DFT results

PBEsol on HSE06 geometries gives Be on C's site next to Be on C's site in C (Fd-3m) (charge 0, spin 1, about C3v symmetry) a net unpaired spin on all beryllium atoms combined of 0.19 electrons and a net unpaired spin on all carbon atoms combined of 1.81 electrons.

PBEsol on HSE06 geometries predicts that a Be dopant on a Zr site in monoclinic O2Zr (P21/c) (q = -1, S = 1/2, approximately C1 symmetry) (remark: this charge is never the stable one) has a net unpaired spin on all beryllium atoms combined of 0.00 electrons, a net unpaired spin on all oxygen atoms combined of 1.02 electrons and a net unpaired spin on all zirconium atoms combined of -0.02 electrons.

PBEsol on HSE06 geometries gives a Be dopant on a C site in 4H-CSi (4H polytype, carbon k site, +3 charge state, spin-1/2, approximate point group C1) a net unpaired spin on all beryllium atoms combined of 0.10 electrons, a net unpaired spin on all carbon atoms combined of 0.30 electrons and a net unpaired spin on all silicon atoms combined of 0.61 electrons.